Calculated properties

Li3AgAu2At6 [P31m] was studied in DFT-LDA (remark: doubtful: it includes the strain energy of another functional's geometry), where its ΔE_mix vs. P3m1 LiAgAt2 and P3m1 LiAuAt2 equals 2.504 meV atom⁻¹.